DFT results

Crystal, Case, Functional, Remark, Result
short-circuited TiN(111)/Pca2_1-Hf0.5Zr0.5O2(001)/TiN(111) heterostructure with each electrode terminated by its Ti plane, "8 cation layers thick, ordered alloy, rock-salt TiN strained to match the film, abrupt interfaces, single domain, polarization referenced to cubic fluorite, 1/6 extra O per outermost cation at the top interface, polarization pointing toward that interface", r²SCAN+rVV10, not checked against measurements; sensitive to spin, Ez in the film (+z along the out-of-plane polarization) -1.3 MV/cm
amorphous In-Zn oxide (In:Zn = 1:1), "O atom (bonded to 3 In; 3.56 Å from the defect) at an O vacancy (charge 0; the missing O was bonded to 3 In and 1 Zn; nearest metals Zn at 1.6 Å, In at 2.0 Å, In at 2.0 Å, In at 2.9 Å and In at 3.1 Å)", r2SCAN, not checked against measurements; a learned potential made the glass; with the core hole its sign may differ, O 1s XPS binding energy shift (initial-state approximation) referenced to the mean of all O sites in the defect-free film -0.12 eV; initial-state oxygen 1s core-electron binding energy minus that of the same atom without the defect 0.00 eV